Calculated properties

[r2SCAN meta-GGA] triclinic Bi7Zn16AlV8O48 (P1, no. 1): G = 33 GPa, modulus of elasticity = 86 GPa